{"compound": "Ca₂Zn₂In", "space_group": "P4/mbm", "system": "neutral interstitial O (Oᵢ), 30-site supercell", "method": "DFT-LDA", "density of states N(E) averaged over approximately E_F ± 0.4 eV [states/eV per atom]": 0.555}